Simulation summary

[PBEsol on HSE06 geometries] zincblende gallium arsenide, titanium-for-gallium substitution, charge 0, spin 1/2, about D2d symmetry, nucleus: As with 3 Ga at 2.45 to 2.46 Å and 1 Ti at 2.51 Å, 2.51 Å from the atom with the most spin, mean of 4 alike (remark: a mean over unlike nuclei or directions; another electronic state than HSE06's; the isotropic part lacks core polarization; in a test radical the isotropic part was over 25% off the all-electron value): Fermi contact hyperfine constant of ⁷⁵As = -41.2 MHz, ⁷⁵As anisotropic HFCC (A∥ − A_iso)/2 = -4.17 MHz